Calculated properties

crystal & symmetry & system & theory & remark & result \\
\hline
Sn4S5Te3 & P3m1 & neutral Sn vacancy (site 1 of 4), 36-atom cell & HSE06+D3(BJ) & - & D(E) averaged from about 0.4 eV below to about 0.4 eV above E$_{F}$ 0.227 states/eV per atom \\
Ca$_{2}$Ni$_{4}$PAs$_{3}$ & C222, #21 & substitutional Sn impurity at the As site (4-fold site), 1 in every 9 substituted & HSE06 & - & D(E) averaged from about 0.4 eV below to about 0.4 eV above E$_{F}$ 0.408 states/eV per atom \\
CaY2ZrAs4 & P2/m & neutral Ca-on-Zr antisite, 32-atom cell & r²SCAN+SOC & - & D(E) averaged from about 0.4 eV below to about 0.4 eV above E$_{F}$ 0.252 states/eV per atom \\
EuHg & Pm-3m, #221 & neutral Hg vacancy, periodic cell with 32 atoms & PBEsol & doubtful & D(E) averaged from about 0.4 eV below to about 0.4 eV above E$_{F}$ 3.143 states/eV per atom \\
Ba2S & P4/nmm & - & r²SCAN & - & D(E) averaged from about 0.4 eV below to about 0.4 eV above E$_{F}$ 0.761 states/eV per atom \\
La4P3F & Cmmm & - & PBEsol & - & D(E) averaged from about 0.4 eV below to about 0.4 eV above E$_{F}$ 0.415 states/eV per atom \\
ZrNiInSe$_{3}$ & Cmcm, #63 & substitutional Co impurity at the Ni site, 1 in every 6 substituted & r²SCAN+rVV10 & doubtful: the cells may differ in a second way, such as a distortion that only some of them made, so their differences needn't come from the stated change & D(E) averaged from about 0.4 eV below to about 0.4 eV above E$_{F}$ 0.346 states/eV per atom \\
CsCl-type nickel monoaluminide & - & substitutional Pt impurity at the Al site, 1 in every 16 substituted & r²SCAN-L & - & D(E) averaged from about 0.4 eV below to about 0.4 eV above E$_{F}$ 0.456 states/eV per atom \\
HfZrTi$_{2}$N$_{4}$ & R-3m, #166 & - & LDA (VWN) & - & D(E) averaged from about 0.4 eV below to about 0.4 eV above E$_{F}$ 0.395 states/eV per atom \\
Ti3Mo3Ru7 & R3m & - & HSE06 & - & D(E) averaged from about 0.4 eV below to about 0.4 eV above E$_{F}$ 0.930 states/eV per atom \\
Sc$_{8}$BiSb$_{3}$S$_{4}$ & Fmm2, #42 & - & HSE06 & - & D(E) averaged from about 0.4 eV below to about 0.4 eV above E$_{F}$ 0.375 states/eV per atom; formation energy referenced to the Pmmn phases of Sc$_{2}$SbS and Sc$_{2}$BiS 1.268 meV/atom \\
TaCr3Al2C2 & P3m1 & neutral O interstitial, 32-atom cell & HSE06 & doubtful: the average over energy may be far from the value at the Fermi level itself, and can even change the other way & D(E) averaged from about 0.4 eV below to about 0.4 eV above E$_{F}$ 0.353 states/eV per atom \\
dihafnium sulfide & P-3m1, #164 & substitutional Zr impurity at the Hf site, 1 in every 18 substituted & PBEsol & - & D(E) averaged from about 0.4 eV below to about 0.4 eV above E$_{F}$ 0.346 states/eV per atom \\
Sc$_{8}$C$_{3}$Se$_{4}$O & R-3m, #166 & neutral Sc vacancy (next to 3 C), periodic cell with 32 atoms & optB88-vdW & - & D(E) averaged from about 0.4 eV below to about 0.4 eV above E$_{F}$ 0.212 states/eV per atom \\
VHf$_{2}$TaC$_{4}$ & R-3m, #166 & substitutional Nb impurity at the Hf site, 1 in every 8 substituted & HSE06 & - & D(E) averaged from about 0.4 eV below to about 0.4 eV above E$_{F}$ 0.266 states/eV per atom \\
Y5Nb2O12 & C2/m & - & PBEsol & - & D(E) averaged from about 0.4 eV below to about 0.4 eV above E$_{F}$ 0.076 states/eV per atom \\
Hf$_{3}$Ge$_{2}$ & P4/mbm, #127 & substitutional Ca impurity at the Hf site (4-fold site), 1 in every 18 substituted & PBEsol & - & D(E) averaged from about 0.4 eV below to about 0.4 eV above E$_{F}$ 0.625 states/eV per atom \\
B8 aluminium arsenide & - & substitutional S impurity at the As site, 8.33% S doping & HSE06 & - & D(E) averaged from about 0.4 eV below to about 0.4 eV above E$_{F}$ 0.085 states/eV per atom \\
MnFe$_{6}$Pt$_{2}$Ni & P4mm, #99 & - & HSE06 & - & D(E) averaged from about 0.4 eV below to about 0.4 eV above E$_{F}$ 0.424 states/eV per atom; spin polarisation in the vicinity of the Fermi level -46.67 %; largest local magnetic moment (spin contribution) 3.966 Bohr magnetons \\
NiPt & C2/m, #12 & neutral Pt vacancy (next to 8 Ni and 4 Pt), periodic cell with 32 atoms & r²SCAN+rVV10 & - & D(E) averaged from about 0.4 eV below to about 0.4 eV above E$_{F}$ 1.032 states/eV per atom; spin polarisation in the vicinity of the Fermi level -52.59 %; total magnetic moment per cell 18.44 Bohr magnetons; largest local magnetic moment (spin contribution) 0.986 Bohr magnetons \\
Ta2WMo & F-43m & Nb substituting for Mo, 1 in 8 & r²SCAN & - & D(E) averaged from about 0.4 eV below to about 0.4 eV above E$_{F}$ 0.750 states/eV per atom \\
Mo6GaSi & Pm-3 & In substituting for Si, 1 in 4 & r²SCAN & - & D(E) averaged from about 0.4 eV below to about 0.4 eV above E$_{F}$ 0.461 states/eV per atom \\
V2ZnN & R-3m & neutral Zn vacancy, 28-atom cell & r²SCAN & - & D(E) averaged from about 0.4 eV below to about 0.4 eV above E$_{F}$ 0.627 states/eV per atom \\
Sc$_{4}$CN & C2/m, #12 & neutral interstitial B, periodic cell with 36 atoms & PBEsol & - & D(E) averaged from about 0.4 eV below to about 0.4 eV above E$_{F}$ 0.706 states/eV per atom \\